Computed values

With r2SCAN+rVV10, we obtain for the band of the rock of CH3 bonded to C (mixed with the rock of CH3 bonded to N; rock of CH2 bonded to C and N; the highest in wavenumber of 4 such; one mode per cell) at the reacting site after the step N-H* + Hf(NEtMe)4 → N-Hf(NEtMe)3* + HNEtMe on alpha-cristobalite SiO2 (101) surface carrying 4.9 × 10¹⁴ NH2/cm² (cell covering 1.6 square nanometres) (remark: not checked against measurements; one of several forms of this termination; the product may have lower forms) an infrared intensity (per cell, field normal to the surface) of 12 km/mol.
Calculations on the band of the bend of SiH bonded to Ge and two Si (2 modes per cell) at the reacting site before the step SiH2Cl* → SiH* + HCl(g) (at two bonded surface atoms (Ge-SiH2Cl and Ge-H)) on otherwise H-saturated Si(110) surface (cell covering 1.3 square nanometres) with PBEsol (remark: not checked against measurements; rough, from few k-points) yield an infrared intensity (per cell, summed over both in-plane directions) of 470 km/mol.
Calculations on the band of the wag of NH2 bonded to N (mixed with the N-N stretch of NH2 bonded to N; one mode per cell) at the reacting site after the step N-MoF5* + N2H4 → N-MoF4(NHNH2)* + HF (earlier: MoF6 binds at N-H and loses F as HF; one surface proton had also moved) on β-Si3N4(0001) with NH2 and NH coverages of 6.0 and 6.0 nm⁻² (cell covering 1.5 square nanometres) with r2SCAN+rVV10 (remark: not checked against measurements; the product may have lower forms) yield an infrared intensity (per cell, field normal to the surface) of 200 km/mol.